Computed values

D022 vanadium trialuminide [I4/mmm, #139], D022 structure by RPBE => unit-cell edge length a 3.7957 angstrom, unit-cell edge length c 8.3654 angstrom; vs lab value: a = 3.78, c = 8.33 Å (D0_22)
Ba-doped SrTiO$_3$ perovskite (1 Ba replacing Sr per 4 f.u.), (111) film at 0% biaxial strain, space group Pm, pseudocubic axes a ≤ b ≤ c by PBEsol (remark: not checked against measurements; for one orientation of the dopants) => lattice parameter along the a axis 3.912 angstrom, lattice parameter b 3.921 angstrom, cell parameter along the c axis 3.921 angstrom, V$_{cell}$/Z 60.13 Å3, mean interoctahedral B–X–B bond angle 174.7 °, maximum absolute deviation of the lattice angles α, β, γ from 90° 0.1 °
zb-Al$_{0.75}$Sc$_{0.25}$N with 12.5% of the cations replaced by Be and 4.17% of the N sites left vacant for charge compensation, stress-free, one quasi-random Al30Sc12Be6N46 cell by r2SCAN+rVV10 (remark: not checked against measurements) => cell parameter a 4.462 angstrom
layered hexagonal AlN co-doped with 4.17 cat% Zn and 4.17 cat% Si, held flat, stress-free, one quasi-random Al44Zn2Si2N48 cell by LDA (remark: not checked against measurements) => cell parameter a 3.272 angstrom, unit-cell edge c 4.123 angstrom
rutile TiO$_2$ with 2 Al_Ti and 1 V_O per 16-f.u. cell, lowest arrangement found, (101) film strained 50% of the way to the lattice of MoO2, space group P1, the ideal rutile cell's axes by LDA (remark: not checked against measurements; the rutile cell can't hold a distortion that may lower it; for one orientation of the dopants) => lattice parameter along the a axis 4.554 angstrom, lattice parameter b 4.675 angstrom, cell parameter along the c axis 2.895 angstrom, V$_{cell}$/Z 30.81 Å3, maximum absolute deviation of the lattice angles α, β, γ from 90° 1.7 °
magnesium and titanium co-doped GaN, rocksalt phase, at 25% and 25% of the cation sites, respectively, stress-free, one quasi-random Ga24Mg12Ti12N48 cell by PBEsol (remark: not checked against measurements) => cell parameter a 4.251 angstrom
wurtzite-type AlN with boron substituted on 4.17% and lanthanum on 4.17% of the cation sites, stress-free, one quasi-random Al44B2La2N48 cell by HSE06 (remark: not checked against measurements) => cell parameter a 3.118 angstrom, unit-cell edge c 4.994 angstrom
layered hexagonal (held flat) AlN with Be on 4.17% of the cation sites and Hf on 4.17% of the cation sites, stress-free, one quasi-random Al44Be2Hf2N48 cell by r2SCAN+rVV10 (remark: not checked against measurements) => cell parameter a 3.294 angstrom, unit-cell edge c 4.178 angstrom